r²SCAN with HSE06 band edges run on wurtzite beryllium oxide (space group P6₃mc), arsenic-for-beryllium substitution (remark: an unsure finite-size correction; the host's gap may be too narrow) finished: transition level ε(-/3-) measured from the VBM = 7.32 eV, transition level ε(-/3-) measured down from the CBM = 2.25 eV, transition level ε(3-/5-) measured from the VBM = 8.85 eV, transition level ε(3-/5-) measured down from the CBM = 0.71 eV
DD-RSH-CAM run on monoclinic Al₇InN₈ (space group Cm), interstitial phosphorus, ordered phase of the alloy (remark: a lower state may be missing; the guest may have taken a host atom's site; an unsure finite-size correction; this method missed its lab check) finished: transition level ε(5+/3+) measured from the VBM = 1.81 eV, transition level ε(5+/3+) measured down from the CBM = 3.42 eV
DD-RSH-CAM run on zinc-blende GeSi, interstitial iron (remark: a lower state may be missing; a less sure level; less sure for a partly filled d or f shell; a charge may not be stable; this method missed its lab check) finished: transition level ε(2+/+) measured from the VBM = 0.15 eV, transition level ε(2+/+) measured down from the CBM = 0.86 eV
r²SCAN+rVV10 with HSE06 band edges run on tellurium-I, interstitial ruthenium (remark: an unsure finite-size correction; a lower state may be missing; spin-orbit coupling matters here, and is left out; less sure for a partly filled d or f shell; a charge may not be stable; this method missed its lab check) finished: transition level ε(2+/+) measured from the VBM = 0.23 eV, transition level ε(2+/+) measured down from the CBM = 0.39 eV, transition level ε(+/0) measured from the VBM = 0.38 eV, transition level ε(+/0) measured down from the CBM = 0.23 eV, transition level ε(0/-) measured from the VBM = 0.46 eV, transition level ε(0/-) measured down from the CBM = 0.16 eV
HSE06 run on Cl-doped Janus 2H-WSSe monolayer, Cl on the Se sublattice, free-standing (remark: a charge is only barely stable; such values missed their lab check) finished: transition level ε(0/-) measured from the VBM = 2.24 eV, transition level ε(0/-) measured down from the CBM = 0.00 eV, ε(0/-1) vs. vacuum = -3.58 eV
HSEsol run on germanium (Ge), cobalt on a lattice site, lowest-energy configuration for each charge state finished: transition level ε(-/2-) measured from the VBM = 0.29 eV, rate of change with pressure of E_T − E_V for the (-1/-2) level = 18 meV/GPa, d[E_C − ε(-1/-2)]/dP = 31 meV/GPa; vs measured: Ge (Fd-3m): defect level above the valence band 0.25 eV (for Co, acceptor, second of three levels)
HSE06 run on (OH)_N in free-standing monolayer h-BN (remark: one charge is never the lowest in HSE06 (negative U); such values missed their lab check) finished: transition level ε(2+/+) measured from the VBM = 0.06 eV, ε(+2/+1) vs. vacuum = -6.51 eV, transition level ε(+/0) measured from the VBM = -0.29 eV, ε(+1/0) vs. vacuum = -6.86 eV
r²SCAN+rVV10 + spin-orbit coupling run on C atom at an interstitial site inside a suspended 2H-WS₂ monolayer (remark: the same atoms are lower as another defect; such values missed their lab check) finished: transition level ε(2+/0) measured from the VBM = -0.21 eV, transition level ε(2+/0) measured down from the CBM = 1.93 eV, ε(+2/0) vs. vacuum = -5.94 eV
HSE06 run on C on Se's site in free-standing monolayer SnSe (puckered) (remark: an unsure charge correction; a charge is only barely stable; such values missed their lab check) finished: transition level ε(2+/0) measured from the VBM = 0.06 eV, transition level ε(2+/0) measured down from the CBM = 1.54 eV, ε(+2/0) vs. vacuum = -4.71 eV
G0W0 from r²SCAN + r²SCAN relaxation energies run on quartz (silica) (space group P3₂21), phosphorus-for-oxygen substitution (remark: the host's gap may be too narrow; not converged with the cell's size; not checked against measurements) finished: transition level ε(0/-) measured from the VBM = 6.13 eV
r²SCAN+rVV10 with HSE06 band edges + a hydrogenic model with r²SCAN's band mass run on gamma-InSe (space group R3m), interstitial Cu (remark: a lower state may be missing; less sure for a partly filled d or f shell) finished: transition level ε(+/0) measured from the VBM = 1.14 eV, transition level ε(+/0) measured down from the CBM = 0.02 eV
HSE06 run on beta-silicon nitride, interstitial gold, lowest-energy configuration for each charge state (remark: not checked against measurements) finished: transition level ε(0/-) measured from the VBM = 3.47 eV, rate of change with pressure of E_T − E_V for the (0/-1) level = -1 meV/GPa, d[E_C − ε(0/-1)]/dP = 14 meV/GPa
r²SCAN with HSE06 band edges run on m-zirconia, sulfur-for-oxygen substitution, 4e Wyckoff site with mixed coordination by zirconium (3) and oxygen (1), ⟨d⟩ = 2.21 Å over all neighbours (remark: the host's gap may be too narrow; the carriers probably lie mostly on the host's atoms) finished: transition level ε(2+/0) measured from the VBM = 2.04 eV, transition level ε(2+/0) measured down from the CBM = 3.17 eV
DD-RSH-CAM run on hexagonal lanthanum oxide, tantalum-for-lanthanum substitution (remark: spin-orbit coupling matters here, and is left out; less sure for a partly filled d or f shell; r2SCAN misplaces the host's 4f levels; the host's gap may be too wide) finished: transition level ε(2+/0) measured from the VBM = 5.02 eV, transition level ε(2+/0) measured down from the CBM = 1.27 eV, transition level ε(0/2-) measured from the VBM = 5.46 eV, transition level ε(0/2-) measured down from the CBM = 0.82 eV
G0W0 from r²SCAN + r²SCAN+rVV10 relaxation energies run on zinc telluride (ZnTe), interstitial silicon (remark: a lower state may be missing; spin-orbit coupling matters here, and is left out; not converged with the cell's size; not checked against measurements) finished: transition level ε(2+/0) measured from the VBM = 1.35 eV
r²SCAN with HSE06 band edges + a polaron self-interaction correction run on c-indium oxide, interstitial fluorine (remark: a lower state may be missing; the host's gap may be too narrow) finished: transition level ε(0/-) measured from the VBM = 1.12 eV, transition level ε(0/-) measured down from the CBM = 1.49 eV
dielectric-dependent range-separated hybrid r²SCAN run on tin atom replacing sulfur in a free-standing 1T-HfS₂ monolayer (remark: a charge is only barely stable; such values missed their lab check) finished: transition level ε(-/2-) measured from the VBM = 3.02 eV, transition level ε(-/2-) measured down from the CBM = 0.04 eV, ε(-1/-2) vs. vacuum = -4.48 eV
DD-PBE0 on r²SCAN geometries run on an extra In atom in organosilicate glass (SiCOH) with one methyl group to each Si, mean over cells' lowest sites (remark: not checked against measurements; the glass is a bond-switching model) finished: transition level ε(2+/+) measured from the VBM = 1.50 eV, transition level ε(+/0) measured from the VBM = 6.26 eV
r²SCAN with HSE06 band edges + a polaron self-interaction correction run on HfO2 (space group Pca21), La on Hf's site (remark: less sure for a partly filled d or f shell; a charge may not be stable; the host's gap may be too narrow; this method missed its lab check) finished: transition level ε(0/-) measured from the VBM = 0.81 eV, transition level ε(0/-) measured down from the CBM = 5.27 eV
r²SCAN with HSE06 band edges run on cubic yttrium oxide (space group Ia-3), interstitial palladium (remark: a lower state may be missing; less sure for a partly filled d or f shell; a charge may not be stable; the carriers may be the host's own; the host's gap may be too narrow) finished: transition level ε(2-/3-) measured from the VBM = 5.57 eV, transition level ε(2-/3-) measured down from the CBM = 0.08 eV
r²SCAN+rVV10 with HSE06 band edges run on In3AlAs4 (space group P-43m), interstitial Ta, an ordered alloy (remark: a lower state may be missing; spin-orbit coupling matters here, and is left out; less sure for a partly filled d or f shell; a charge may not be stable; an unsure finite-size correction) finished: transition level ε(5+/4+) measured from the VBM = 0.08 eV, transition level ε(5+/4+) measured down from the CBM = 0.96 eV
HSEsol run on monoclinic IGZO (InGaZnO₄) (space group P2/m), vacancy on the indium sublattice adjacent to interstitial hydrogen, ordered cations, ground-state configuration in each charge state (remark: not checked against measurements) finished: transition level ε(-/2-) measured from the VBM = 1.16 eV, rate of change with pressure of E_T − E_V for the (-1/-2) level = -5 meV/GPa, d[E_C − ε(-1/-2)]/dP = 27 meV/GPa
HSE06 run on rutile magnesium fluoride (space group P4₂/mnm), interstitial arsenic (remark: a lower state may be missing; the host's gap may be too narrow; this method missed its lab check) finished: transition level ε(0/-) measured from the VBM = 6.86 eV, transition level ε(0/-) measured down from the CBM = 2.61 eV, transition level ε(-/2-) measured from the VBM = 7.93 eV, transition level ε(-/2-) measured down from the CBM = 1.54 eV, transition level ε(2-/3-) measured from the VBM = 8.45 eV, transition level ε(2-/3-) measured down from the CBM = 1.01 eV
DD-RSH-CAM run on monoclinic Al₇BN₈ (space group Cm), zinc-for-boron substitution, ordered phase of the alloy (remark: a lower state may be missing; this method missed its lab check) finished: transition level ε(+/0) measured from the VBM = 0.40 eV, transition level ε(+/0) measured down from the CBM = 5.52 eV, transition level ε(0/-) measured from the VBM = 1.12 eV, transition level ε(0/-) measured down from the CBM = 4.80 eV
DD-r²SCAN run on silicon (Si), interstitial hydrogen adjacent to interstitial oxygen, lowest-energy configuration for each charge state finished: transition level ε(+/-) measured from the VBM = 0.67 eV, rate of change with pressure of E_T − E_V for the (+1/-1) level = -16 meV/GPa, d[E_C − ε(+1/-1)]/dP = -1 meV/GPa
r²SCAN with HSE06 band edges run on cubic carbon (C) (space group Fd-3m), iridium on a lattice site (remark: spin-orbit coupling matters here, and is left out; less sure for a partly filled d or f shell; the host's gap may be too narrow) finished: transition level ε(+/0) measured from the VBM = 3.29 eV, transition level ε(+/0) measured down from the CBM = 2.01 eV, transition level ε(0/-) measured from the VBM = 4.39 eV, transition level ε(0/-) measured down from the CBM = 0.91 eV
r²SCAN+rVV10 run on W-on-Se substitutional defect in suspended monolayer 2H-WSe₂ subjected to 2% equibiaxial tension (remark: such values missed their lab check) finished: transition level ε(2+/+) measured from the VBM = -0.50 eV, transition level ε(2+/+) measured down from the CBM = 1.96 eV, ε(+2/+1) vs. vacuum = -5.94 eV, transition level ε(+/0) measured from the VBM = 0.42 eV, transition level ε(+/0) measured down from the CBM = 1.04 eV, ε(+1/0) vs. vacuum = -5.02 eV
r²SCAN with HSE06 band edges run on monoclinic HZO (HfZrO₄) (space group P2₁), interstitial nitrogen, ordered phase of the alloy (remark: a lower state may be missing; the host's gap may be too narrow) finished: transition level ε(3+/+) measured from the VBM = 1.40 eV, transition level ε(3+/+) measured down from the CBM = 4.31 eV, transition level ε(+/0) measured from the VBM = 1.95 eV, transition level ε(+/0) measured down from the CBM = 3.76 eV, transition level ε(0/-) measured from the VBM = 2.79 eV, transition level ε(0/-) measured down from the CBM = 2.92 eV
dielectric-dependent range-separated hybrid r²SCAN run on substitutional defect Zn_Sn in an unsupported SnO sheet one monolayer thick (remark: the defect holds the carrier little better than the perfect sheet does; such values missed their lab check) finished: transition level ε(2+/+) measured from the VBM = 0.17 eV, transition level ε(2+/+) measured down from the CBM = 5.45 eV, ε(+2/+1) vs. vacuum = -6.88 eV, transition level ε(+/0) measured from the VBM = 0.82 eV, transition level ε(+/0) measured down from the CBM = 4.80 eV, ε(+1/0) vs. vacuum = -6.24 eV
rev-vdW-DF2 run on Ni on Mo's site in free-standing monolayer 2H-MoS2 (remark: such values missed their lab check) finished: transition level ε(+/0) measured from the VBM = 0.18 eV, transition level ε(+/0) measured down from the CBM = 1.55 eV, ε(+1/0) vs. vacuum = -5.98 eV, transition level ε(0/-) measured from the VBM = 1.21 eV, transition level ε(0/-) measured down from the CBM = 0.51 eV, ε(0/-1) vs. vacuum = -4.95 eV
r²SCAN with HSE06 band edges run on α-aluminum fluoride, interstitial magnesium (remark: a lower state may be missing; the guest may have taken a host atom's site; an unsure finite-size correction; the host's gap may be too narrow; the carriers probably lie mostly on the host's atoms) finished: transition level ε(2+/0) measured from the VBM = 8.29 eV, transition level ε(2+/0) measured down from the CBM = 2.23 eV
DD-RSH-CAM run on zinc-blende boron arsenide, phosphorus-for-boron substitution finished: transition level ε(2+/+) measured from the VBM = 0.90 eV, transition level ε(2+/+) measured down from the CBM = 0.89 eV, transition level ε(+/0) measured from the VBM = 1.29 eV, transition level ε(+/0) measured down from the CBM = 0.50 eV